When LaCuAl5 (space group #123) is calculated with vdW-DF, the volume is 20.6 Å³ per atom. We ran HSE12s on LaRuCuB2 (space group #119) and found that its volume is 14.5 Å³ per atom. We ran DFT-r2SCAN on ordered PbHf0.5Zr0.5O3 (space group #1) (pressure: 1.5 GPa) and found that its volume is 14.3 Å³ per atom. We ran vdW-DF2 on CsRb5Cl2Br4 (space group #12) and found that its volume is 42.0 Å³ per atom. We ran DFT-r2SCAN on HfTiAg (space group P4/nmm) and found that its volume is 18.7 Å³ per atom. When W2IrCo (space group I4/mmm) is calculated with DFT (LDA), the volume is 13.6 Å³ per atom. When Zr4AgAl3 (space group #47) is calculated with DFT-r2SCAN, the volume is 19.4 Å³ per atom. When Hf2ZnN (space group #194) (pressure: 3 GPa) is calculated with rev-vdW-DF2, the volume is 15.2 Å³ per atom. When LaGaSi (space group Pmmm) is calculated with DFT-r2SCAN, the volume is 22.5 Å³ per atom. When ordered Zr0.75Ti0.25O2 (space group #215) (+1.6% isotropic strain within the (001) plane) is calculated with DFT-PBEsol, the volume is 11.0 Å³ per atom. We ran SevenNet-l3i5 (machine-learned potential) on Y5Ta2O12 (space group #12) and found that its volume is 13.8 Å³ per atom. When AuRhTe2 (space group #166) is calculated with MS1, the volume is 26.6 Å³ per atom. We ran SevenNet-0 (machine-learned potential) on IrCrO4 (space group Cmmm) and found that its volume is 10.8 Å³ per atom. We ran DFT-r2SCAN on Ga3AlN3P (space group #156) and found that its volume is 13.0 Å³ per atom. When Ga4Al2P3As3 (space group #115) (uniaxially strained by +1.5% along [100]) is calculated with DFT-r2SCAN, the volume is 21.7 Å³ per atom. We ran PET-MAD-S 1.6 (machine-learned potential) on Ta2MoN3 (space group R32) (+1% uniaxial strain along [0001]) and found that its volume is 10.6 Å³ per atom. We ran PET-OMat-S (machine-learned potential) on Al3NPAs (space group #44) (-3% isotropic strain within the (001) plane) and found that its volume is 17.0 Å³ per atom. We ran BEEF-vdW on ScSn (space group Cmcm) and found that its volume is 24.2 Å³ per atom. When NiAu (space group #129) (pressure: 2 GPa) is calculated with PET-OMat-S (machine-learned potential), the volume is 14.2 Å³ per atom. When ScHfTi2O4 (space group #10) is calculated with DFT-r2SCAN, the volume is 10.5 Å³ per atom. When In2AlGa3As6 (space group #1) is calculated with MACE-MPA-0 (machine-learned potential), the volume is 25.6 Å³ per atom. When Ni8N (space group #225) is calculated with MACE-MPA-0 (machine-learned potential), the volume is 10.4 Å³ per atom. When AsPO2F6 (space group #2) is calculated with r²SCAN+rVV10, the volume is 12.5 Å³ per atom. We ran Stillinger-Weber (force field) on ordered CdS0.6Te0.4 (space group #119) and found that its volume is 28.2 Å³ per atom.